DFT results

gas-phase dissociation In(acac)3 → In(acac)2 + acac, acac: acetylacetonato; B2GP-PLYP-D3(BJ)//ωB97X-D3(BJ) (remark: not checked against measurements); bond dissociation energy at 0 K: 4.01 eV
second intermediate state on the reaction path for Ga–As bond rupture by H$_3$PO$_4$ in water-solvated Ga(OH)$_2$(H$_2$O)-AsH$_2$ (cluster model for GaAs), no further explicit waters, etchant at 1 mol/L, a path on which the metal first binds the new group; at this point: with the bond whole and a new group other than water on the metal; ωB97M-V/SMD//B3LYP-D4; Wiberg bond order between the central Ga and the leaving As: 0.75; charge of the central Ga in Knizia's intrinsic atomic orbital scheme: 1.20 e; IAO charge q(As) of the leaving atom: 0.44 e
gaseous Si(OtBu)3, name: tris(tert-butoxo)silicon; ωB97M-V//ωB97X-D3(BJ) (remark: not checked against measurements); vertical ionization energy: 6.78 eV; AIE: 5.23 eV; EA (vertical): 0.29 eV; adiabatic electron affinity: 1.42 eV; vertical detachment energy of the anion: 2.21 eV
amorphous InGaZnO$_4$, O atom (bonded to 2 In and 1 Zn; 3.59 Å from the defect) at an O vacancy holding one H (charge +1; as H on metal; the missing O was bonded to 1 In, 1 Ga and 1 Zn; nearest metals In at 1.9 Å, Ga at 2.3 Å, Zn at 2.4 Å, In at 2.8 Å and In at 3.4 Å); r2SCAN meta-GGA (remark: not checked against measurements; a learned potential made the glass; without the cell's charged background, about 0.2 eV higher per unit of positive charge; with the core hole its sign may differ); initial-state oxygen 1s core-electron binding energy minus its mean value in the film without defects: -0.38 eV; initial-state O 1s core-level binding energy shift relative to the same atom in the defect-free structure: 0.14 eV
TiN(111), with a full layer of NH in the places of the next N versus amorphous SiO2 with 4.1 OH per nm², initial uptake of MoCl5 after the inhibitor (dimethylamino)trimethylsilane (100 Pa; a full layer wherever it stays), precursor at 10 Pa; transition-state theory on optB88-vdW//r2SCAN+rVV10 (no better than guessing on published processes) (remark: r2SCAN+rVV10 missed its lab check on sticking probabilities; first steps on ideal surfaces, not a film's selectivity; one patch of a glass that a learned potential made; the slab has a lower form; this approach missed its lab check on selectivity); log10 of the uptake rate on NH-covered TiN over that on SiO2 (250 °C): 13.7
Re on free-standing 1L h-BN with a V_B whose 3 under-coordinated rim atoms are replaced by O; rev-vdW-DF2 on r2SCAN+rVV10 geometries (remark: the same calculation in r2SCAN+rVV10 missed its lab check); energy of the lowest-energy site referenced to the adatom on the pristine sheet: -0.39 eV
monolayer SnTe (SnS type), lowest form kept from a search in a 2×2 cell, on the polar form's lattice, space group Pmn21; r2SCAN+rVV10 (remark: not checked against measurements; only roughly relaxed, and may have returned to the polar or another known form); total energy with respect to the polar structure: 0.00 meV per 4-atom cell; magnitude of the electrostatic potential step across it: 0.000 V; distance between the top and bottom atomic planes: 3.05 angstrom
otherwise H-covered 4H-SiC(000-1) with bilayer steps, reaction SiHCl3(g) → SiCl3* + H* (dissociative adsorption) at two neighbouring atoms of a step's edge (bare Si and bare Si), 2.62 nm² cell; transition-state theory on r2SCAN+rVV10 (remark: this method missed its lab check on barriers; a barrierless path may exist; a spin crossing wasn't calculated; a structure isn't fully relaxed; its electronic state is in doubt); log10 of the reaction rate per free site in s⁻¹ from the gas at 1 Torr and 1100 °C: 3.8; log10 of the reaction rate per free site in s⁻¹ from the gas at 1 Torr and 1350 °C: 3.7; log10 of the reaction rate per free site in s⁻¹ from the gas at 1 Torr and 1600 °C: 3.7
clean Ru(0001) surface, O atom (bonded to C and Si, and to Ru of the surface; one of 3 alike) of intact adsorbed Si(OEt)4, coverage 0.99 per nm²; PBEsol ΔSCF on r2SCAN+rVV10 geometries (remark: its lab check passed, but had no case like this; the hole is probably overscreened in this small cell); O 1s XPS peak position on a Fermi-referenced binding-energy scale calibrated with one measured line: 533.13 eV
a free-standing (001) film of 10 cation layers cut from rutile (P42/mnm) TiO2, at +2% biaxial strain, bare; one-shot HSE06 on r2SCAN+rVV10 orbitals and geometries (remark: not checked against measurements; these methods wrongly put other TiO2 phases below rutile); energy relative to the bulk rutile (P42/mnm) phase without strain: 380.6 meV per cation; energy of the equally strained crystal that it was cut from relative to the bulk rutile (P42/mnm) phase without strain: 31.1 meV per cation
β-Si$_3$N$_4$(0001) with surface group densities of 6.0 nm⁻² for NH$_2$ and 6.0 nm⁻² for NH, etch step (*N)2(*NH)SiF + HCl(g) + NH3(g) → (*N)2SiClF···*NH2 + NH3(g) (HCl adding across the Si-N back bond (to *NH), with NH3 as the proton's relay), 1.50 nm² cell; r2SCAN+rVV10; HOMO level of the slab before the etch step (E$_{vac}$ = 0): -4.42 eV; vacuum-aligned LUMO level of the starting slab: -0.56 eV; slab HOMO energy vs. vacuum after reaction, with any gas-phase product removed: -4.64 eV; slab LUMO energy vs. vacuum after reaction, with any gas-phase product removed: -0.72 eV
HfO$_2$ (polar orthorhombic, No. 29) doped with Sc on 6.25% of cation sites and F on 3.12% of anion sites, stress-free, one quasi-random Hf30Sc2O62F2 cell; r2SCAN+rVV10; average volume per cation: 33.12 Å3; average polar distortion amplitude per anion, measured from the fluorite positions: 0.284 angstrom
gas-phase dissociation (SiH2O)3 → H5O3Si3 (SMILES O1[SiH]O[SiH2]O[SiH2]1) + H, parent molecule: cyclotrisiloxane; ωB97M-V//ωB97X-D3(BJ) (remark: not checked against measurements); bond dissociation energy at 0 K: 4.05 eV
incorporated water (one molecule, as H2O or two hydroxyls) in amorphous In-Ga-Zn-O with [In]:[Ga]:[Zn] = 2:1:1, Fermi level at the conduction band minimum, against water vapour; HSE06 hybrid DFT (remark: a learned potential made the glass; not checked against measurements, and a related check on crystals missed; without dispersion); standard deviation over sites beside voids of the formation energy (charge 0, as two hydroxyls): 0.28 eV; standard deviation over sites beside voids of the formation energy (charge 0, as a whole molecule): 0.44 eV
reaction NH$_3$* + Cl* → NH$_2$* + HCl* on the Ir(111) surface; rev-vdW-DF2 (remark: not checked against measurements); reaction energy with each species adsorbed separately: 1.48 eV
gas-phase reaction MoCl5(NHtBu) → MoCl5 + NHtBu; PBE0-D3(BJ) (remark: not checked against measurements); bond dissociation enthalpy (BDE) at 298 K: 131.7 kJ/mol; reaction entropy at a temperature of 298 K and a pressure of 1 bar: 195 J/(mol K)
regular Si atom (as a self-trapping site) near the interface of monoclinic HfO2(001) on amorphous SiO2, 0.6 Å into the amorphous SiO2 from interface 1, at a site bonded to 4 O; HSE06 hybrid DFT (remark: one site in one model; shallow levels aren't counted; includes a wider rearrangement of the stack; the carrier is trapped on other atoms nearby); q$_{stable}$ at E$_F$ = E$_{VBM}$ of monoclinic HfO$_2$: 2 e; defect charge state favoured when the Fermi level sits at the conduction-band minimum of m-HfO$_2$: -2 e
adsorbed atomic Zr on Si/Zr-terminated ZrSi$_2$(001) (C49 structure), ideal cut; RPBE (remark: not checked against measurements; its lowest form is Zr on Si's site plus Si adatom; uses lower magnetic states in which it wasn't relaxed; this ideal face wouldn't be stable in equilibrium); effective formation energy at 300 °C relative to the stoichiometric bulk crystal: 1.92 eV
Ti$_2$AlN (space group P6$_3$/mmc), Mo diffusion via vacancies, on Al's site, paired with a vacancy of Al; r2SCAN meta-GGA; Bader charge on Mo at the saddle point: -1.52 e; local magnetic moment on Mo in the transition state: 0.0 Bohr magnetons; saddle-point relaxation volume: -1.1 Å3; shortest Mo-Ti interatomic distance at the saddle point: 2.52 angstrom; shortest Mo-Al interatomic distance at the saddle point: 2.59 angstrom
the gas-phase dissociation RuCl2⁺ → RuCl + Cl⁺; ωB97M-V//ωB97X-D3(BJ) (remark: not checked against measurements); dissociation energy at 0 K: 7.02 eV
unsupported 8-cation-layer HfO$_2$ (011) slab cleaved from the antipolar Pbca phase, indexed on a 10.0 × 5.2 × 5.0 Å cell, with 3 H2O taken up on each face per 72 Å² cell; r2SCAN+rVV10 (remark: not checked against measurements); ⟨M–O⟩ bond length of 3-coordinated surface O atoms: 2.12 angstrom; Bader partial charge averaged over surface oxygen atoms bridging 3 cations: -1.31 e; avg. M–OH bond length (surface OH, bound to 1 cation): 1.98 angstrom; average Bader charge of surface OH bonded to 1 cation: -0.66 e; average metal–OH bond length of surface μ_2-OH: 2.16 angstrom; mean net Bader charge of OH bridging 2 cations at the surface: -0.68 e
B-tantalum(V) oxide, C$_{O}$, on the 8f site with 2 Ta neighbours at a mean 1.92 Å, in the growth that favours it most, with chemical potentials relative to the elements of 0 eV for C and -3.78 eV for O; r2SCAN with HSE06 band edges (remark: an unsure finite-size correction; not checked against measurements); formation energy E$_f$ of the defect with charge +6 for a Fermi level at the top of the valence band: -13.35 eV; defect formation energy E^f for a mid-gap Fermi level: 0.87 eV
rhombohedral germanium monotelluride, Li$_{Ge}$; DD-RSH-CAM; Li–Te nearest-neighbour bond length for charge -1: 2.83 angstrom; lithium displacement from the lattice site in the -1 charge state: 0.04 angstrom
hydrogenated amorphous silicon carbide (SiC:H) with 42% H (modelled as Si40C44H60), one NH3 molecule, at one cell's bottleneck, in a ring of 9 Si and 9 C atoms, centred 1.17 Å from the nearest atom of the undisturbed glass, closest contact H to H 1.51 Å; r2SCAN on r2SCAN+rVV10 geometries (remark: not checked against measurements; the glass is a bond-switching model; a lower path may be missing); permeation barrier (highest point on the lowest-barrier path through the glass, relative to the free gas): 1.95 eV; diffusion barrier (highest point on the lowest-barrier path through the glass, relative to the lowest-energy site): 1.93 eV
the reaction Mo(NH2)Br2* → Mo(HBr)(NH)Br* on Mo/N-terminated β-Mo2N(001); harmonic transition-state theory on r2SCAN+rVV10//rev-vdW-DF2 (remark: the same calculation in rev-vdW-DF2 missed its lab check on barriers; only an estimate, as no saddle converged); log10 k$_f$(200 °C) in s⁻¹: -10.0; log10 k$_f$(300 °C) in s⁻¹: -5.8; log10 k$_f$(400 °C) in s⁻¹: -2.9
Al$_2$O$_3$ (amorphous, 7.2 surface F per nm²), reaction MoO2Cl2 → MoO2Cl* + Cl* at a full inhibitor layer of aniline (bound by aniline → aniline*; 0.9 per nm²), 1.11 nm² cell, gas at 10 Pa; transition-state theory on HSE06-D3(BJ)//r2SCAN+rVV10 (remark: not checked against measurements; from a constrained structure, not a true saddle; in the adsorbed product the ligand only bridges to the surface; one patch of a glass that a learned potential made; the constraint may raise the top; the product can fall back, so it assumes a further step that takes 1 s; the slab has a lower form; with estimated vibrations); log10 of the net turnover frequency in s⁻¹ at 250 °C, neglecting competing reactions: -7.0; log10 of the net turnover frequency in s⁻¹ at 400 °C, neglecting competing reactions: -8.4; log10 of the net turnover frequency in s⁻¹ at 550 °C, neglecting competing reactions: -9.3
product complex of the gas-phase silylation Ta(N(CH3)2)5 + SiH4 → Ta(N(CH3)2)4(SiH3) + HN(CH3)2, singlet; PW6B95-D3(BJ)//ωB97X-D3(BJ) (remark: not checked against measurements); relative enthalpy at 298 K (vs. separated reactants): 11.6 kJ/mol
alpha-quartz SiO2 (space group P3221), Se on O's site, net spin 1 μB at charge -1 and 0 μB at charge -2, in a metastable form at charge -1; DD-r2SCAN (remark: one charge is never the lowest (negative U); such values missed their lab check); PL band width W(0 K) for electron capture by the -1 state: 0.56 eV; photoluminescence linewidth at 0 K for recombination of a valence-band hole with the defect in charge state -2: 0.55 eV
dissociation of [BiF(H₂O)₇]²⁺ into [BiF(OH)(H₂O)₃]⁺, H⁺ and 3 H₂O in water; r2SCAN-D4/SMD//B3LYP-D4 with 12 explicit outer waters (remark: the same calculation in ωB97M-V/SMD missed its lab check; the method's mean absolute error on like measurements is 2.6 log units); pKa value at 25 °C: 0.6
surface reaction SiHN(CH$_3$)$_2$* → SiN(CH$_3$)$_2$* + H* on the Si-terminated IrSi(011) surface (axes b < a < c); rev-vdW-DF2 (remark: not checked against measurements); reaction energy with each species adsorbed separately: 0.43 eV
gaseous PbCl2, name: lead dichloride; ωB97X-D3(BJ); q$_{Hirshfeld}$(Pb): 0.58 e; Hirshfeld charge on each Cl atom: -0.29 e
N on O's site in amorphous In-Zn oxide (In:Zn = 1:3), at an O site originally bonded to Zn at 1.92 Å, Zn at 2.15 Å, In at 2.17 Å, In at 2.43 Å, Fermi level at the conduction band minimum, against ½N2 and ½O2; HSE06 hybrid DFT (remark: a learned potential made the glass; not checked against measurements, and a related check on crystals missed; a single hole may be bound too weakly; one site in one model; includes a lasting rearrangement of the glass); E^f (q = 0): 4.88 eV